Co₄La₂Ba₂O₁₁ in Pmmm
functional: r²SCAN+U
maximum local magnetic moment: 2.86 Bohr magnetons
net magnetization: 0.00 T
E(lowest non-FM order) − E(FM): -140 meV per magnetic atom

τ-Co₂₁V₂B₆
functional: DFT-r2SCAN
density: 8.37 g/cm3
decomposition energy (negative if stable): 39 meV per atom
cohesive energy: 5.19 eV/atom
N(EF): 0.71 per eV per atom

thallium(I) metaborate (TlBO₂) in R3
functional: DFT-r2SCAN
computed bandgap: 3.1 eV

YSbO₄ in P2/c
functional: DFT-HSE06
computed bandgap: 4.6 eV

MnLiF₄ in I4₁md
functional: DFT-HSE06
computed bandgap: 3.9 eV

Ir2Al2Si in P-3m1
functional: DFT-r2SCAN
net magnetic moment μ: 0.0 μB/atom

Cu₃Mg₅Sc in C222
functional: DFT-r2SCAN
E_form: -0.1 eV/atom

VK₄P₂Br₂ in P4₂/mmc
functional: the learned potential PET-OMATPES, at its own relaxed structure and not DFT's
average atomic volume at the MLIP-relaxed geometry: 32.65 Å³ per atom
formation energy of the structure optimised solely with a machine-learnt potential: -1.232 eV/atom
MLIP hull distance at the MLIP-optimized geometry: 45 meV per atom

cadmium selenate (CdSeO₄) in Cmcm
functional: DFT-HSE06
computed minimum vertical gap between the valence and conduction bands: 4.32 eV

Ca6YPt3 in P63mc
functional: DFT-PBE
mean atomic volume: 29 Å³ per atom

Ba2FeTiO6 in R-3m
functional: DFT-r2SCAN
maximum local magnetic moment: 3.94 Bohr magnetons
net magnetization: 0.00 T
E(lowest non-FM order) − E(FM): -10 meV per magnetic atom

Be₂PO₄F in C2/c
functional: DFT-r2SCAN
density: 2.39 g/cm3
decomposition energy (negative if stable): -3 meV per atom
cohesive energy: 5.74 eV/atom

tungsten trichloride (WCl₃) in Pm-3m
functional: r²SCAN+rVV10
density: 4.30 g/cm3
cohesive energy: 3.74 eV/atom
experimental value: WCl3 (R-3): cohesive energy 4.08 eV per atom (heats of formation)

FeVBC in Cmcm
functional: DFT-r2SCAN
E(lowest non-FM order) − E(FM): 4 meV per magnetic atom

octalithium plumbate (Li₈PbO₆) in R-3
functional: DFT-PBE
density: 4.17 g/cm3
decomposition energy (negative if stable): 4 meV per atom
cohesive energy: 4.00 eV/atom

Al₄Mo₂Sc in I4/mmm
functional: DFT-r2SCAN
density: 4.96 g/cm3
decomposition energy (negative if stable): 7 meV per atom
cohesive energy: 4.64 eV/atom
N(EF): 0.44 per eV per atom